MS-B86bl predicts that a neutral Pd-on-Y antisite in Y2Pd2Ga3 (space group C2/m) (28-atom cell) has a density of states within about 0.4 eV of the Fermi level of 0.504 states/eV per atom.

r²SCAN gives the (11-20) surface plane of La2PdCuGe2 (space group P-6m2) (thickness t = 8.6 Å) a density of states within about 0.2 eV of the Fermi level of 0.806 states/eV per atom.

r²SCAN predicts that Hf2Pt9Zn (space group P4/mmm) has a density of states within about 0.4 eV of the Fermi level of 0.500 states/eV per atom.

PBEsol predicts that Nb2VAu (space group P4/mmm) has a bulk modulus of 193 GPa.

r²SCAN gives a neutral missing N atom (next to 3 Ti and 1 W) in TiWN2 (space group P3m1) (supercell of 32 atoms) a mean outward shift of the defect site's first shell of neighbours of -0.163 Å and a largest shift of a host atom of 0.284 Å.

TASK predicts that MgGa2S2Se2 (space group P1) has a calculated band gap of 3.82 eV.

OFR2 predicts that Co3GaAl3 (space group R-3m) (remark: doubtful: it includes the strain energy of another functional's geometry) has an energy of formation of -0.43 eV/atom.

r²SCAN gives a neutral Al vacancy in NbPd5Al (space group P4/mmm) (28-atom cell, from the pure elements) a defect formation energy of 2.46 eV.

PBEsol predicts that substitutional N on the O site (2-fold site) in LuSeO3Cl (space group Pnma) (1 of 12 replaced) has a net spin moment of the cell of 1 μB and a largest spin moment on one atom of 0.464 μB.

PBEsol gives a neutral interstitial H atom in Ni8Si (space group I4/mmm) (Ni-rich limit, 27-atom supercell) a defect formation energy of -0.20 eV.

r²SCAN gives a neutral interstitial N atom in Pd3Ni (space group P4/mmm) (supercell of 32 atoms) a density of states within about 0.4 eV of the Fermi level of 1.034 states/eV per atom, a spin polarisation near the Fermi level of -36.42 %, a net spin moment of the cell of 11.66 μB and a largest spin moment on one atom of 1.123 μB.

HSEsol gives a neutral Mn-on-Ga antisite in Hf2Mn3Ga (space group R-3m) (24-atom cell) (remark: doubtful) a net spin moment of the cell of 33.18 μB.

r²SCAN gives Ta4Nb11MoAs2P14 (space group Imm2) a lattice constant a of 6.678 Å, a lattice constant b of 6.703 Å and a lattice constant c of 22.89 Å.

HSE06 predicts that MgHf4Zn (space group P4/mmm) (remark: doubtful: it includes the strain energy of another functional's geometry) has an energy of formation of -0.07 eV/atom.

HSE06 predicts that a neutral missing Si atom (site 4 of 8) in Zr3Ti4NiSi8 (space group Pm) (supercell of 32 atoms) has a density of states within about 0.4 eV of the Fermi level of 0.427 states/eV per atom.

PBEsol gives a (110)-oriented film of Co2GaAl (thickness ≈ 8 Å) a work function of 4.95 eV.

r²SCAN+SOC predicts that a neutral Au-on-Zn antisite (site 1 of 3) in Ba2Au3Zn4Ge (space group P-4m2) (30-atom cell, from the pure elements) (remark: doubtful: it includes the strain energy of another functional's geometry) has a defect formation energy of -0.09 eV.

LDA predicts that the (001) surface plane of Au8In2Ge (space group Immm) (thickness t = 11.8 Å) (remark: doubtful) has a density of states within about 0.2 eV of the Fermi level of 0.395 states/eV per atom.

MACE-MPA-0+D3(BJ) (machine-learned potential) predicts that La2FeAlO6 (space group I4/m) (remark: not the ground state) has a lowest optical phonon at the zone centre (negative if imaginary) of -103.7 cm⁻¹.

PBEsol+SOC predicts that a neutral missing Cl atom in RbMgIrCl6 (space group P312) (supercell of 27 atoms) has a net spin moment of the cell of 0.924 μB, a largest spin moment on one atom of 0.600 μB and a largest orbital moment on one atom, in size of 0.319 μB.

r²SCAN gives the (001) surface plane of GeSi3 (space group Pmmn) (H-terminated 10.9 Å slab) an electron affinity of 3.67 eV.

r²SCAN+rVV10 gives a sheet of WReO6 (space group Amm2) (1 layer) a density of states within about 0.2 eV of the Fermi level of 0.298 states/eV per atom.

PBEsol+SOC gives NiCu3 (space group P-6m2) a net moment of 0.00 μB/atom.

HSE06 predicts that the (101) surface plane of NiAlNO (space group P4/nmm) (thickness t = 12.5 Å) has a work function of 4.10 eV.

optB88-vdW predicts that Al3B2P3As2 (space group R3m) has a calculated widest gap near the Fermi level of 0.629 eV and a calculated gap between filled and empty levels of 0.629 eV.

PBEsol gives substitutional Ta on the Cr site in chromium aluminum carbide MAX phase (1 of 16 replaced) a density of states within about 0.4 eV of the Fermi level of 0.789 states/eV per atom, a spin polarisation near the Fermi level of 2.63 %, a net spin moment of the cell of 3.169 μB and a largest spin moment on one atom of 0.486 μB.

LDA predicts that a neutral missing P atom in a sheet of CaPS3 (supercell of 40 atoms) (remark: doubtful) has an ionization energy of 4.70 eV.

HSE06 predicts that PbSn2S2Se (space group Cmc21) has a lattice constant a of 17.96 Å, a lattice constant b of 6.194 Å, a lattice constant c of 6.089 Å, a density of 5.763 g/cm³, a mean distance to the nearest neighbour of 2.716 Å and a shortest distance between two atoms of 2.589 Å.

PBEsol predicts that Se substituting for F (2-fold site) in a sheet of PtOF2 (1 in 16) has a net spin moment of the cell of 0.999 μB and a largest spin moment on one atom of 0.408 μB.

PBEsol gives a neutral In antisite on the Au site in Au3In (space group Pm-3m) (Au-rich limit, 32-atom supercell) a defect formation energy of 0.60 eV.

HSE06+D3 predicts that a 2D sheet of Hf4SnS10 (space group C2/m) (layer number N = 1) has an ionization energy of 7.12 eV.

PBEsol gives Zr5Ni2 (space group C2/c) a volume of 19.1 Å³/atom.